DFT results

Fr2TeBr4Cl2 (I4/mmm) was studied in r2SCAN+rVV10, where its electrons per atom (filled shells, Te 5s) equals 2.0, its band centre from the valence band top (filled shells, Te 5s) equals -10.82 eV, its electrons per atom (filled shells, Te 5p) equals 2.8, its electrons per atom (filled shells, Br 4p) equals 5.4, its band centre from the valence band top (filled shells, Br 4p) equals -1.66 eV and its electrons per atom (filled shells, Cl 3p) equals 5.5. Within DFT-r2SCAN, CaSeO$_4$ (P6$_4$22) is found to have a volume of 16.4 Å³/atom. manganese hexacyanoosmate(II) (P-31m) was studied in DFT-r2SCAN, where its bulk over shear modulus equals 2.38, its longitudinal sound speed equals 5.53 km/s, its transverse sound speed equals 2.87 km/s, its mean sound speed equals 3.21 km/s, its Debye temperature equals 395 K and its minimum lattice thermal conductivity equals 1.1 W/(m K). Within DFT-r2SCAN, BaSr$_4$U$_3$O$_{14}$ (Cmce) is found to have an electrons per atom (filled shells, O 2p) of 4.8 and a band centre from the valence band top (filled shells, O 2p) of -1.83 eV. Within r2SCAN+U, Mg$_2$Ti$_7$O$_{15}$ (P2$_1$/m) is found to have a magnetisation of 0.084 T and a spin polarisation at Fermi level of 100 %. AgCrP2O7 (P21/c) was studied in r2SCAN+U shifted to the HSE06 gap, where its refractive index at long wavelengths equals 1.77, its electronic permittivity equals 3.13, its refractive index at 589 nm equals 1.79, its birefringence at long wavelengths equals 0.023, its birefringence at 589 nm equals 0.023 and its Abbe number equals 48. monoclinic LuNiO$_3$ was studied in r2SCAN+U, where its hole mass (at 16° from the normal to the ab plane) equals 0.52 m_e, its hole mass (along b) equals 1.2 m_e and its hole mass (at 16° from a) equals 1.6 m_e. Sc$_4$Ni$_2$RuIn (R-3m) was studied in DFT-r2SCAN, where its field gradient Vzz (Ni) equals -0.63 ×10²¹ V/m², its field gradient's asymmetry (Ni) equals 0.00, its quadrupole coupling size (Ni) equals 2.47 MHz, its highest NQR line (Ni) equals 1.23 MHz, its field gradient Vzz (Ru) equals 4.40 ×10²¹ V/m² and its field gradient's asymmetry (Ru) equals 0.00. V$_5$IrPt$_4$ (P4/mmm) was studied in DFT-r2SCAN, where its mean Bader charge (V) equals 1.13 e, its mean Bader charge (Ir) equals -1.20 e and its mean Bader charge (Pt) equals -1.11 e. Within r2SCAN+U+rVV10, Mo$_2$OCl$_8$ (C2/m) is found to have a mean Bader basin volume (Mo) of 11.2 Å³, a mean Bader basin volume (O) of 13.6 Å³ and a mean Bader basin volume (Cl) of 30.1 Å³. Within r2SCAN+U, Cs$_7$Fe$_4$F$_{15}$ (P2$_1$/c) is found to have a mean electron effective mass of 0.53 m_e. Within DFT-r2SCAN, Ag$_3$Zn$_8$ (C2/m) is found to have a permittivity at 633 nm (ε1) of -24 and a permittivity at 633 nm (ε2) of 22.